{"formula": "oxygen vacancy with incorporated sulfur near the interface between amorphous HfO2 and the amorphous In3GaZn2O8 beneath it", "case": "0.5 Å from interface 1 on the amorphous In3GaZn2O8 side", "xc": "HSE06", "remark": "one site in one model; a metastable level; the glass itself may hold the carrier; this method missed its lab check", "transition level above valence band of amorphous In3GaZn2O8 (+2/+1) [eV]": 1.96, "transition level above valence band of amorphous In3GaZn2O8 (+1/0) [eV]": 0.45}